Computed values

| Formula | Space group | Case | Method | Remark | Result | observed |
|---|---|---|---|---|---|---|
| CaGa2P2 | P63/mmc | (11-20) surface, 7.7 Å film | PET-MAD-S 1.6+D3(BJ) (machine-learned potential) | - | surface energy 1.09 J/m2 | - |
| F2Ga2HfP4Zr | Imm2, No. 44 | - | r2SCAN+D3(BJ) | - | largest normal-mode wavenumber at the simulation cell's Brillouin-zone center 441.8 1/cm | - |
| In3PSb2 | Imm2, No. 44 | - | PET-OMat-S (machine-learned potential) | - | Θ_D (elastic) 213.5 K | - |
| AlGaIn2N8Sc4 | Fmm2, No. 42 | - | PBEsol | - | cell volume per atom 11.0 Å³ per atom | - |
| Bi2Te3 | R-3m, No. 166 | 2D sheet, 2 monolayers | HSE03 | - | IP 5.15 eV | Bi2Te3 (R-3m): ionisation energy = 5.3 eV (photoemission threshold) |
| AuPdSn2(10-10) surface | P-3m1, No. 164 | d_slab = 14.6 Å | PBE | doubtful: the k-mesh, or the interpolation on it, may be too coarse | D(E) averaged from about 0.2 eV below to about 0.2 eV above E_F 0.453 states/eV per atom | - |
| TaTe4W | P-6m2, No. 187 | neutral W(i), 24-atom cell, μ_i = μ_i(pure element) | optB88-vdW | doubtful: it includes the strain energy of another functional's geometry | defect formation energy 2.78 eV | - |
| hexagonal La2O3(0001) surface | - | d_slab = 18.5 Å | PBE | - | IP 5.53 eV | - |
| ordered Mg0.5Hg0.5Se(11-20) surface | P3m1, No. 156 | d_slab = 6.4 Å | HSE06@PBE | - | electron affinity 3.71 eV | - |
| TaVC2 | R-3m | - | r2SCAN | - | heat of formation -0.64 eV/atom | - |
| Ga2In2S3Se | P3m1, No. 156 | - | HSE06@PBE | - | theoretical largest gap near E_F 1.525 eV; theoretical occupied-unoccupied gap 1.525 eV | - |
| ordered WTe1.5S0.5 | Cm, No. 8 | - | r2SCAN+rVV10 | - | theoretical smallest valence-to-conduction band gap at the same k-point 1.115 eV | - |
| C2NbSi(11-20) surface | P6_3mc, No. 186 | d_slab = 8.0 Å | PBE | - | E_vac − E_F 3.78 eV | - |
| ordered MgTe0.75Se0.25 | P-43m, No. 215 | - | r2SCAN+D3(BJ) | - | theoretical band gap 2.69 eV | - |
| ordered Sc0.75In0.25N | Pmmm, No. 47 | - | PBEsol | - | a 3.204 Å; lattice parameter b 4.528 Å; lattice parameter c 6.371 Å | - |
| AgF6PdRb2 | I4/mmm, No. 139 | neutral Va(F), 30-atom cell, μ_i = μ_i(pure element) | rev-vdW-DF2 | doubtful: it includes the strain energy of another functional's geometry | defect formation energy 2.80 eV | - |
| SnSi2O6 | C2 | - | SevenNet-l3i5 (machine-learned potential) | - | heat of formation -2.29 eV/atom | - |
| GeSb2Se4 | R3m, No. 160 | 2D sheet, 2 monolayers | r2SCAN+rVV10 | doubtful | E_vac − E_F 4.59 eV | - |
| CaMgSi | - | (11-20) film, about 9 Å thick (on the ordered crystal's own axes), with Sc for the outermost Mg | PBE | - | E_vac − E_F 3.45 eV | - |
| ordered Cd0.375Zn0.625S | P3m1, No. 156 | - | PBEsol | - | a 3.896 Å; lattice parameter c 25.83 Å | - |
| GaN | - | neutral N(i), 36-site supercell, μ_Ga at the Ga-rich limit | PBE | - | defect formation energy 5.60 eV | - |
| Ge3Si | P3m1 | neutral Si-on-Ge antisite (next to 3 Ge and 1 Si), 36-atom cell | PBE0 | - | theoretical largest gap near E_F 1.207 eV; theoretical occupied-unoccupied gap 1.207 eV | - |
| ordered Bi2S1.5Te1.5 | Cm, No. 8 | - | MACE-MPA-0 (machine-learned potential) | - | heat of formation -0.29 eV/atom | - |
| CuNi | Pm-3m, No. 221 | - | PBE | - | D(E) averaged from about 0.4 eV below to about 0.4 eV above E_F 1.039 states/eV per atom; spin polarisation near the Fermi level -28.35 %; maximum local spin moment 0.202 μB | - |